First-principles data

DFT (PBEsol) predicts that monoclinic AlAgGeO4 (C2) has an energy relative to the I-4 ordering with 100% unlike pairs of 18.23 meV per atom.

DFT (r2SCAN) gives tetragonal GaInK2Te4 (I-4) (I-4 ordered phase, 33% dissimilar pairs) (remark: doubtful: the cells may differ in a second way, such as a distortion that only some of them made, so their differences needn't come from the stated change) an energy relative to the I-4 ordering with 100% unlike pairs of 1.110 meV per atom.